Relaxed structures from a DFT study of interstitial H near the interface of orthorhombic Hf0.5Zr0.5O2(100) on amorphous SiO2

They can include metastable forms and reference structures, such as a clean host or a free molecule. Learned potentials proposed many of the starting structures, and made any amorphous part.

A periodic cell (HHf25O174Si37Zr25, charge +1), relaxed in r2SCAN:
262
Lattice="11.3069 0 0 0.0483 11.343 0 0 0 25.8547" pbc="T T T"
O 9.687 7.982 0.002
O 11.177 10.261 0.03
O 2.876 6.004 0.149
O 6.731 1.055 0.15
O 4.942 7.645 0.224
O 7.266 8.838 0.247
O 9.314 1.869 0.266
O 0.355 6.783 0.297
O 4.88 4.114 0.385
O 2.441 10.914 0.367
Zr 9.114 4.119 0.946
Zr 2.411 1.837 0.967
Hf 1.098 4.985 0.971
Hf 3.558 9.301 1.071
Zr 11.293 8.597 1.196
Zr 4.642 5.832 1.297
Zr 6.834 10.686 1.283
Hf 10.459 0.608 1.447
Hf 5.904 2.776 1.354
Hf 8.227 7.394 1.397
O 8.798 10.741 1.739
O 4.248 1.592 1.767
O 10.918 3.683 1.822
O 6.595 6.194 1.849
O 1.866 8.437 1.869
O 7.684 3.315 2.417
O 2.024 3.403 2.444
O 5.31 10.077 2.399
O 0.938 1.085 2.457
O 3.183 5.578 2.646
O 8.896 5.605 2.576
O 9.906 7.924 2.558
O 6.478 1.018 2.74
O 4.161 7.906 2.658
O 11.038 10.233 2.686
O 0.692 6.126 2.919
O 5.281 4.038 2.986
O 7.481 8.683 2.953
O 3.008 10.72 3.015
O 9.784 1.621 3.105
Zr 4.594 0.506 3.623
Zr 0.258 2.854 3.625
Zr 7.061 5.116 3.65
Zr 2.425 7.329 3.624
Zr 9.27 9.697 3.728
Hf 7.944 1.815 4.021
Hf 3.428 4.08 4.02
Hf 10.303 6.302 4.018
Hf 5.651 8.589 3.963
Hf 1.258 10.883 3.986
O 3.496 1.99 4.448
O 10.331 4.242 4.51
O 5.822 6.53 4.461
O 1.244 8.795 4.491
O 8.092 11.104 4.52
O 0.508 1.284 5.031
O 5.067 10.339 5.029
O 7.294 3.559 5.056
O 2.756 5.816 5.12
O 9.572 8.093 5.057
O 1.679 3.559 5.233
O 8.47 5.833 5.218
O 6.183 1.299 5.335
O 3.944 8.085 5.263
O 10.717 10.385 5.274
O 4.687 4.255 5.712
O 0.191 6.524 5.711
O 6.966 8.813 5.667
O 2.482 11.085 5.711
O 9.168 2.019 5.756
Zr 2.311 1.806 6.293
Zr 9.109 4.087 6.305
Zr 4.577 6.349 6.288
Zr 0.079 8.635 6.277
Zr 6.856 10.894 6.293
Hf 10.368 0.639 6.615
Hf 8.125 7.432 6.595
Hf 3.656 9.685 6.618
Hf 5.861 2.884 6.667
Hf 1.368 5.139 6.663
O 6.433 6.238 7.107
O 1.932 8.564 7.128
O 4.143 1.742 7.184
O 10.954 3.981 7.163
O 8.685 10.839 7.171
O 0.83 1.136 7.604
O 9.895 7.963 7.645
O 7.627 3.441 7.725
O 3.15 5.664 7.701
O 5.408 10.241 7.663
O 8.783 5.699 7.846
O 11.043 10.225 7.833
O 1.999 3.4 7.943
O 4.283 7.99 7.874
O 6.535 1.167 7.987
O 0.756 6.277 8.344
O 7.515 8.573 8.329
O 9.768 1.76 8.427
O 5.24 3.962 8.427
O 3.068 10.826 8.378
Zr 6.943 5.234 8.921
Zr 2.511 7.445 8.889
Zr 9.22 9.754 8.894
Zr 4.752 0.651 8.972
Zr 0.18 2.899 8.961
Hf 1.222 10.841 9.15
Hf 10.212 6.44 9.184
Hf 5.706 8.72 9.3
Hf 7.935 1.944 9.359
Hf 3.425 4.057 9.358
O 5.695 6.623 9.693
O 1.217 8.785 9.657
O 10.305 4.376 9.817
O 3.534 1.984 9.994
O 8.289 11.294 9.979
O 0.637 1.227 10.121
O 9.609 8.175 10.243
O 2.733 5.845 10.272
O 5.166 10.479 10.264
O 7.3 3.722 10.424
O 8.411 6.001 10.41
O 10.717 10.402 10.371
O 1.602 3.567 10.633
O 3.895 8.226 10.572
O 6.193 1.474 10.65
O 11.32 6.573 11.019
O 7.028 8.967 10.953
O 4.659 4.312 11.069
O 2.269 10.849 11.14
O 9.172 2.231 11.15
Zr 2.19 1.568 11.523
Zr 9.047 4.305 11.5
Zr 4.464 6.424 11.469
Zr 0.144 8.691 11.451
Hf 10.004 0.439 11.673
Zr 6.751 10.979 11.698
Hf 8.247 7.583 11.846
Hf 1.243 5.298 11.859
Hf 5.912 3.064 12.124
O 6.397 6.405 12.174
O 1.827 8.254 12.328
Hf 3.358 9.524 12.336
O 10.879 4.026 12.506
O 0.278 1.507 12.627
O 8.482 11.132 12.608
O 3.008 5.846 12.86
O 9.905 8.21 12.898
O 3.477 1.014 12.989
O 8.795 5.835 13.012
O 10.993 10.364 12.958
O 5.171 10.406 13.112
O 6.095 1.289 13.166
O 7.46 3.832 13.244
O 4.625 7.771 13.215
O 1.915 3.308 13.264
Si 0.301 2.912 13.398
O 7.305 8.322 13.546
O 4.553 3.451 13.608
Si 6.12 7.273 13.589
Si 4.799 0.522 13.802
O 0.791 5.88 13.791
Si 10.337 9.319 14.019
Si 7.822 5.177 14.154
O 2.707 9.89 14.217
Si 2.267 6.154 14.346
Si 3.171 3.541 14.393
O 6.51 6.057 14.64
O 11.082 2.756 14.87
O 0.286 8.779 14.875
O 9.189 9.633 15.125
O 2.884 4.912 15.196
O 2.508 7.467 15.239
Si 1.867 8.96 15.214
O 4.752 0.674 15.435
O 2.858 2.377 15.489
O 8.703 4.974 15.499
O 0.353 0.314 15.959
Si 11.104 1.813 16.166
Si 4.088 1.835 16.378
O 9.504 7.363 16.456
O 9.543 1.637 16.557
O 5.067 3.137 16.569
Si 9.183 8.949 16.599
Si 9.42 5.769 16.721
O 1.752 9.584 16.748
O 10.829 5.032 17.054
Si 0.483 10.512 17.117
O 0.59 2.647 17.305
O 7.507 3.032 17.386
O 7.752 9.146 17.398
O 10.388 9.716 17.412
Si 8.77 2.188 17.845
Si 6.041 3.551 17.783
O 3.645 1.408 17.895
Si 11.137 3.831 18.107
O 8.65 5.548 18.114
O 6.104 5.124 18.18
O 0.636 0.061 18.495
O 8.278 0.87 18.661
O 9.797 3.094 18.716
Si 7.075 8.873 18.862
Si 7.356 5.779 19.012
O 5.579 2.697 19.079
O 5.486 9.07 19.197
O 0.723 4.336 19.327
O 7.319 7.356 19.286
Si 4.242 1.836 19.359
O 1.342 6.906 19.689
O 7.87 9.895 19.879
Si 8.363 0.033 19.994
O 0.609 9.378 20.032
Si 0.429 10.941 19.989
O 4.687 0.5 20.137
O 3.306 2.646 20.425
O 7.506 5.053 20.439
Si 1.204 5.437 20.374
O 3.114 8.766 20.46
O 10.086 11.259 20.452
Si 1.593 8.224 20.588
Si 4.73 8.79 20.633
O 2.664 5.098 20.939
O 1.004 0.469 21.159
O 5.109 4.348 21.204
H 10.098 0.374 21.309
O 7.937 0.87 21.266
O 5.22 7.431 21.354
Si 3.597 3.905 21.453
O 0.2 5.537 21.642
Si 4.697 0.143 21.721
Si 6.605 4.622 21.706
O 5.153 9.936 21.705
O 1.04 7.968 22.086
O 7.251 3.256 22.267
O 3.266 0.335 22.377
O 5.716 1.088 22.545
Si 7.207 1.676 22.464
Si 1.728 0.663 22.61
O 6.521 5.765 22.847
Si 0.453 6.625 22.829
Si 5.481 7.011 22.91
O 3.412 3.676 23.048
O 1.429 2.156 23.134
O 4.098 6.666 23.646
O 10.4 6.766 23.674
O 6.181 8.218 23.75
O 1.189 10.937 23.673
O 8.091 1.369 23.779
O 1.633 6.218 23.829
Si 2.532 2.867 24.155
Si 2.835 6.947 24.664
O 3.304 1.713 24.954
O 2.67 8.48 25.141
Si 7.93 1.891 25.292
Si 10.195 6.44 25.272
Si 5.88 8.675 25.258
Si 1.127 11.096 25.277
O 1.883 3.588 25.497
O 10.694 4.797 25.523
O 7.441 3.397 25.62
O 5.207 10.103 25.628
O 0.586 1.226 25.781
O 8.643 5.894 25.809

A periodic cell (HHf25O174Si37Zr25, charge +1), relaxed in r2SCAN:
262
Lattice="11.3069 0 0 0.0483 11.343 0 0 0 25.8547" pbc="T T T"
O 9.696 7.996 0.013
O 11.2 10.273 0.032
O 6.74 1.071 0.161
O 2.892 6.012 0.16
O 4.962 7.646 0.22
O 7.277 8.846 0.246
O 9.319 1.891 0.287
O 0.363 6.794 0.31
O 4.886 4.122 0.398
O 2.459 10.925 0.369
Zr 2.424 1.851 0.959
Zr 9.121 4.132 0.955
Hf 1.106 4.991 0.967
Hf 3.569 9.306 1.059
Zr 11.302 8.613 1.2
Zr 4.654 5.841 1.306
Zr 6.842 10.695 1.279
Hf 10.473 0.617 1.442
Hf 5.914 2.785 1.363
Hf 8.235 7.406 1.404
O 8.808 10.748 1.741
O 4.256 1.601 1.774
O 10.927 3.697 1.83
O 6.605 6.203 1.86
O 1.877 8.449 1.869
O 7.692 3.326 2.431
O 2.033 3.415 2.446
O 5.318 10.089 2.398
O 0.946 1.096 2.462
O 8.905 5.616 2.585
O 9.914 7.935 2.565
O 6.488 1.027 2.747
O 3.196 5.589 2.658
O 4.173 7.915 2.654
O 11.046 10.243 2.689
O 0.702 6.138 2.93
O 5.289 4.045 2.999
O 7.486 8.694 2.959
O 3.015 10.729 3.029
O 9.793 1.627 3.111
Zr 4.6 0.516 3.624
Zr 0.265 2.861 3.625
Zr 2.432 7.34 3.622
Zr 7.067 5.124 3.657
Zr 9.276 9.708 3.728
Hf 7.953 1.822 4.024
Hf 3.432 4.088 4.025
Hf 10.311 6.311 4.021
Hf 5.655 8.599 3.963
Hf 1.264 10.893 3.988
O 3.499 1.996 4.458
O 10.337 4.249 4.518
O 5.826 6.54 4.468
O 1.245 8.801 4.495
O 8.096 11.11 4.528
O 0.513 1.291 5.039
O 5.071 10.347 5.033
O 7.299 3.565 5.066
O 2.758 5.824 5.127
O 9.575 8.102 5.062
O 1.683 3.565 5.24
O 8.474 5.84 5.224
O 6.186 1.306 5.342
O 3.945 8.094 5.261
O 10.719 10.393 5.277
O 4.69 4.261 5.72
O 0.19 6.53 5.723
O 6.967 8.819 5.675
O 2.48 11.091 5.722
O 9.172 2.025 5.764
Zr 2.312 1.811 6.296
Zr 9.112 4.093 6.306
Zr 4.579 6.357 6.287
Zr 0.081 8.641 6.277
Zr 6.858 10.899 6.295
Hf 10.372 0.643 6.618
Hf 8.128 7.437 6.596
Hf 3.657 9.689 6.618
Hf 5.863 2.888 6.67
Hf 1.369 5.144 6.666
O 6.435 6.241 7.113
O 1.934 8.565 7.132
O 4.143 1.748 7.193
O 10.955 3.984 7.173
O 8.686 10.845 7.179
O 0.83 1.141 7.615
O 7.628 3.445 7.733
O 3.151 5.666 7.706
O 9.896 7.968 7.651
O 5.408 10.246 7.669
O 11.044 10.229 7.836
O 8.786 5.702 7.852
O 4.286 7.992 7.871
O 6.534 1.17 7.994
O 1.997 3.404 7.953
O 7.517 8.576 8.335
O 9.767 1.764 8.435
O 5.24 3.965 8.435
O 0.756 6.278 8.353
O 3.067 10.827 8.384
Zr 6.944 5.238 8.921
Zr 2.509 7.448 8.887
Zr 9.223 9.756 8.894
Zr 4.748 0.654 8.975
Zr 0.177 2.901 8.964
Hf 10.212 6.444 9.187
Hf 1.22 10.845 9.154
Hf 5.705 8.723 9.296
Hf 7.933 1.947 9.361
Hf 3.425 4.059 9.357
O 5.694 6.625 9.696
O 1.213 8.786 9.658
O 10.308 4.377 9.833
O 3.526 1.985 10.002
O 8.289 11.296 9.987
O 0.624 1.229 10.135
O 9.608 8.177 10.249
O 2.727 5.843 10.275
O 5.158 10.478 10.273
O 7.297 3.724 10.433
O 8.41 6.003 10.414
O 10.716 10.4 10.375
O 1.595 3.565 10.649
O 3.891 8.224 10.558
O 6.188 1.475 10.651
O 11.312 6.57 11.031
O 7.026 8.97 10.956
O 4.656 4.314 11.073
O 2.264 10.856 11.136
O 9.167 2.232 11.16
Zr 2.18 1.573 11.527
Zr 9.045 4.305 11.503
Zr 4.46 6.424 11.463
Zr 0.146 8.69 11.456
Hf 10.001 0.438 11.676
Zr 6.755 10.981 11.697
Hf 8.246 7.589 11.846
Hf 1.236 5.292 11.864
Hf 5.905 3.064 12.119
O 6.395 6.409 12.176
O 1.837 8.248 12.312
Hf 3.366 9.527 12.307
O 10.86 4.022 12.546
O 8.481 11.135 12.617
O 0.261 1.504 12.652
O 3.012 5.825 12.859
O 9.898 8.215 12.906
O 3.475 1.022 12.987
O 8.787 5.84 13.017
O 10.998 10.363 12.962
O 5.171 10.41 13.106
O 6.096 1.291 13.166
O 4.619 7.778 13.197
O 1.896 3.302 13.287
O 7.444 3.836 13.255
Si 0.284 2.903 13.428
O 4.54 3.441 13.611
Si 6.112 7.285 13.583
O 7.301 8.329 13.55
Si 4.798 0.525 13.793
O 0.795 5.879 13.798
Si 10.349 9.317 14.028
Si 7.798 5.19 14.144
O 2.712 9.893 14.181
Si 2.276 6.145 14.339
Si 3.161 3.534 14.398
O 6.489 6.068 14.64
O 11.077 2.732 14.917
O 0.307 8.755 14.855
O 9.22 9.65 15.149
O 2.875 4.903 15.205
O 2.542 7.462 15.212
Si 1.89 8.95 15.18
O 4.757 0.684 15.427
O 2.838 2.373 15.502
O 8.675 4.998 15.502
O 0.379 0.302 15.998
Si 11.107 1.774 16.199
Si 4.09 1.839 16.369
O 5.052 3.167 16.524
O 9.502 7.384 16.478
O 9.551 1.615 16.648
Si 9.228 8.988 16.636
Si 9.393 5.802 16.706
O 1.819 9.558 16.709
O 10.812 5.038 17.006
Si 0.586 10.49 17.163
O 7.493 3.115 17.33
O 0.531 2.623 17.384
O 7.807 9.193 17.445
O 10.473 9.705 17.414
Si 6.003 3.621 17.736
Si 8.609 2.114 17.813
O 3.677 1.422 17.888
Si 11.187 3.903 18.067
O 6.103 5.199 18.112
O 8.673 5.541 18.133
O 0.914 11.336 18.51
O 8.028 0.945 18.706
O 9.711 3.142 18.742
Si 7.093 8.932 18.905
O 5.564 2.787 19.042
Si 7.339 5.828 18.986
O 5.487 9.079 19.192
O 7.341 7.388 19.291
Si 4.264 1.867 19.351
H 9.255 3.714 19.391
O 0.625 4.396 19.359
O 1.303 6.946 19.697
O 7.829 9.946 19.934
Si 8.456 0.056 20.009
Si 0.336 10.982 19.98
O 10.087 11.328 20.019
O 4.755 0.564 20.142
O 0.537 9.403 20.108
O 3.302 2.679 20.389
O 7.509 4.997 20.366
Si 1.191 5.495 20.4
O 3.092 8.785 20.416
Si 1.562 8.281 20.595
Si 4.702 8.821 20.618
O 2.655 5.11 20.903
O 0.978 0.484 21.146
O 5.1 4.375 21.192
O 8.004 0.895 21.279
O 5.196 7.459 21.342
Si 3.587 3.919 21.437
Si 4.703 0.184 21.725
Si 6.605 4.616 21.68
O 0.196 5.555 21.67
O 5.096 9.961 21.703
O 1.096 7.963 22.114
O 7.256 3.26 22.239
O 3.264 0.437 22.343
Si 7.251 1.667 22.456
Si 1.697 0.683 22.572
O 5.755 1.08 22.562
O 6.553 5.797 22.779
Si 0.475 6.647 22.857
Si 5.488 7.028 22.887
O 3.394 3.688 23.028
O 1.407 2.168 23.144
O 4.123 6.649 23.646
O 10.417 6.79 23.692
O 6.189 8.224 23.741
O 1.238 10.944 23.672
O 8.11 1.409 23.797
O 1.649 6.208 23.85
Si 2.52 2.872 24.142
Si 2.861 6.943 24.666
O 3.314 1.739 24.954
O 2.696 8.478 25.137
Si 7.938 1.912 25.303
Si 10.204 6.454 25.285
Si 5.894 8.68 25.252
Si 1.149 11.109 25.266
O 1.885 3.602 25.492
O 10.699 4.81 25.53
O 7.445 3.415 25.641
O 5.221 10.106 25.625
O 0.6 1.235 25.784
O 8.649 5.908 25.817

A periodic cell (HHf25O174Si37Zr25, charge +1), relaxed in r2SCAN:
262
Lattice="11.3069 0 0 0.0483 11.343 0 0 0 25.8547" pbc="T T T"
O 9.687 7.999 0.011
O 11.207 10.275 0.032
O 6.78 1.033 0.09
O 9.357 1.85 0.224
O 2.871 6.016 0.174
O 4.934 7.656 0.22
O 7.263 8.835 0.234
O 0.341 6.784 0.318
O 4.921 4.13 0.366
O 2.47 10.939 0.368
Zr 2.436 1.855 0.947
Zr 9.125 4.12 0.933
Hf 1.094 4.981 0.955
Hf 3.564 9.322 1.093
Zr 11.308 8.61 1.193
Hf 5.93 2.774 1.325
Zr 4.657 5.84 1.291
Zr 6.86 10.687 1.273
Hf 10.491 0.61 1.44
Hf 8.238 7.406 1.404
O 4.277 1.595 1.746
O 8.823 10.738 1.728
O 10.924 3.683 1.813
O 6.601 6.212 1.853
O 1.872 8.448 1.887
O 7.702 3.317 2.388
O 2.042 3.42 2.426
O 5.336 10.086 2.399
O 0.964 1.094 2.455
O 8.907 5.611 2.574
O 9.927 7.929 2.562
O 6.508 1.024 2.712
O 3.233 5.589 2.67
O 4.172 7.923 2.665
O 11.058 10.241 2.687
O 0.717 6.117 2.926
O 5.306 4.022 2.973
O 7.498 8.695 2.95
O 3.032 10.721 3.009
O 9.801 1.626 3.093
Zr 4.624 0.514 3.611
Zr 0.281 2.859 3.617
Zr 7.072 5.119 3.644
Zr 2.438 7.329 3.629
Zr 9.291 9.701 3.728
Hf 7.966 1.818 4.01
Hf 3.452 4.081 4.02
Hf 10.321 6.303 4.015
Hf 5.667 8.594 3.963
Hf 1.281 10.888 3.984
O 3.509 1.988 4.435
O 10.348 4.242 4.505
O 5.842 6.534 4.462
O 1.265 8.802 4.5
O 8.108 11.11 4.513
O 0.524 1.289 5.026
O 7.316 3.56 5.043
O 5.081 10.346 5.023
O 2.773 5.818 5.13
O 9.589 8.097 5.058
O 1.7 3.562 5.227
O 8.488 5.835 5.217
O 6.197 1.304 5.318
O 3.964 8.087 5.269
O 10.735 10.39 5.274
O 4.711 4.257 5.705
O 0.206 6.527 5.711
O 6.984 8.819 5.667
O 2.496 11.088 5.711
O 9.183 2.019 5.75
Zr 2.325 1.808 6.289
Zr 9.126 4.088 6.3
Zr 4.592 6.353 6.291
Zr 0.095 8.638 6.278
Zr 6.872 10.898 6.287
Hf 10.383 0.642 6.615
Hf 8.142 7.434 6.594
Hf 3.671 9.688 6.618
Hf 5.88 2.884 6.662
Hf 1.385 5.142 6.664
O 6.449 6.241 7.108
O 1.946 8.569 7.135
O 4.161 1.744 7.175
O 10.971 3.981 7.16
O 8.699 10.839 7.169
O 0.845 1.139 7.6
O 9.91 7.965 7.648
O 7.643 3.445 7.721
O 3.168 5.665 7.706
O 5.424 10.245 7.656
O 8.799 5.701 7.847
O 11.056 10.228 7.837
O 2.016 3.402 7.941
O 4.297 7.993 7.876
O 6.553 1.17 7.978
O 0.771 6.278 8.346
O 7.53 8.574 8.331
O 9.783 1.762 8.427
O 5.256 3.961 8.425
O 3.083 10.829 8.38
Zr 6.959 5.236 8.92
Zr 2.524 7.45 8.894
Zr 9.234 9.755 8.896
Zr 4.769 0.655 8.967
Zr 0.197 2.899 8.96
Hf 10.227 6.442 9.187
Hf 1.238 10.837 9.154
Hf 5.72 8.72 9.299
Hf 7.951 1.946 9.359
Hf 3.441 4.06 9.358
O 5.708 6.623 9.694
O 1.226 8.783 9.666
O 10.32 4.375 9.821
O 3.55 1.984 9.993
O 8.301 11.295 9.979
O 0.658 1.227 10.117
O 9.62 8.177 10.247
O 2.746 5.847 10.274
O 5.188 10.484 10.255
O 7.317 3.724 10.425
O 8.426 6.001 10.414
O 10.731 10.404 10.381
O 6.206 1.478 10.643
O 1.616 3.568 10.63
O 3.907 8.231 10.575
O 11.329 6.572 11.025
O 7.038 8.966 10.955
O 4.67 4.313 11.071
O 2.284 10.847 11.149
O 9.185 2.229 11.154
Zr 2.209 1.565 11.52
Zr 9.064 4.305 11.505
Zr 4.473 6.429 11.469
Zr 0.151 8.691 11.463
Hf 10.014 0.436 11.684
Zr 6.761 10.98 11.694
Hf 8.256 7.583 11.85
Hf 1.257 5.297 11.859
Hf 5.927 3.069 12.121
O 6.405 6.406 12.178
O 1.835 8.251 12.334
Hf 3.361 9.523 12.363
O 10.894 4.019 12.514
O 0.295 1.503 12.625
O 8.487 11.131 12.61
O 3.022 5.845 12.862
O 9.908 8.211 12.905
O 3.489 1.012 12.998
O 8.804 5.835 13.02
O 10.991 10.363 12.979
O 5.184 10.41 13.119
O 6.111 1.291 13.156
O 4.632 7.776 13.217
O 1.941 3.302 13.255
O 7.47 3.834 13.25
Si 0.327 2.905 13.399
O 7.313 8.322 13.549
O 4.574 3.443 13.62
Si 6.127 7.275 13.592
Si 4.819 0.531 13.802
O 0.805 5.871 13.791
Si 10.338 9.311 14.04
Si 7.827 5.18 14.161
O 2.707 9.882 14.239
Si 2.278 6.148 14.349
Si 3.186 3.534 14.395
O 6.511 6.058 14.642
O 11.156 2.746 14.884
O 0.29 8.759 14.88
O 9.188 9.614 15.149
O 2.895 4.904 15.195
O 2.517 7.458 15.245
Si 1.866 8.949 15.237
O 4.792 0.7 15.436
O 2.871 2.372 15.499
O 8.694 4.985 15.517
O 0.394 0.289 15.996
Si 11.14 1.786 16.168
Si 4.107 1.841 16.386
O 9.555 1.615 16.477
O 9.506 7.356 16.486
O 5.035 3.174 16.621
Si 9.189 8.944 16.633
Si 9.413 5.766 16.747
O 1.753 9.55 16.775
O 10.807 5.001 17.069
Si 0.507 10.5 17.18
O 0.577 2.621 17.337
O 7.505 3.046 17.283
O 10.393 9.712 17.43
O 7.763 9.134 17.457
Si 8.743 2.154 17.738
Si 6.072 3.559 17.785
O 3.711 1.385 17.907
Si 11.09 3.792 18.122
O 6.121 5.116 18.232
O 8.65 5.561 18.153
O 0.659 0.024 18.549
O 8.169 0.847 18.525
O 9.731 3.04 18.67
Si 7.034 8.88 18.904
O 5.699 2.643 19.098
Si 7.366 5.792 19.063
O 5.426 9.025 19.182
Si 4.294 1.835 19.361
O 0.616 4.297 19.379
O 7.314 7.369 19.358
O 1.166 6.897 19.685
Si 8.444 0.022 19.859
O 7.72 9.978 19.924
Si 0.252 10.971 20.044
O 0.477 9.393 20.114
O 4.766 0.537 20.184
H 7.152 1.751 20.302
O 9.989 11.289 20.333
O 3.342 2.69 20.36
Si 1.103 5.433 20.385
O 3.015 8.693 20.352
O 7.506 5.039 20.489
Si 1.474 8.226 20.566
Si 4.614 8.74 20.586
O 7.692 1.204 20.929
O 2.591 5.117 20.898
O 5.053 4.454 21.14
O 0.971 0.477 21.153
O 5.141 7.41 21.342
Si 3.555 3.95 21.403
Si 4.644 0.104 21.743
Si 6.525 4.68 21.721
O 0.153 5.508 21.694
O 4.96 9.877 21.694
O 1.048 7.932 22.1
O 7.035 3.268 22.331
O 3.241 0.47 22.36
Si 7.128 1.702 22.511
Si 1.669 0.696 22.583
O 5.773 0.885 22.62
O 6.466 5.806 22.866
Si 0.436 6.617 22.852
Si 5.419 7.052 22.909
O 3.398 3.682 22.996
O 1.39 2.182 23.147
O 8.153 1.38 23.694
O 4.052 6.695 23.659
O 10.38 6.788 23.688
O 6.132 8.262 23.73
O 1.227 10.945 23.673
O 1.601 6.211 23.874
Si 2.524 2.882 24.126
Si 2.8 6.964 24.691
O 3.327 1.752 24.934
Si 7.983 1.874 25.248
O 2.634 8.494 25.173
Si 10.188 6.453 25.28
Si 5.868 8.69 25.256
Si 1.158 11.107 25.269
O 1.892 3.608 25.478
O 10.692 4.804 25.511
O 7.482 3.377 25.569
O 5.204 10.116 25.638
O 0.617 1.237 25.779
O 8.642 5.902 25.816
